Calculated properties

rev-vdW-DF2 gives the dissociation step *CCHCHC(CC)CC → *CCHCHCCC + *C2 on the (10-11) facet of Ru (remark: not checked against measurements) a reaction energy (each species adsorbed separately) of -0.36 eV. RPBE//rev-vdW-DF2 gives the reaction MoCpCl* → Mo(Cp)* + Cl* on Mo(110) (remark: this method puts whole depositions too far uphill) a reaction energy (each species adsorbed separately) of 0.13 eV.